DFT results

[r2SCAN with HSE06 band edges] BaSi7P10 (P1), Gd on Ba's site: number of unpaired spins in the +1 charge state (4f electrons not counted) = 0.00, number of unpaired spins in the 0 charge state (4f electrons not counted) = 1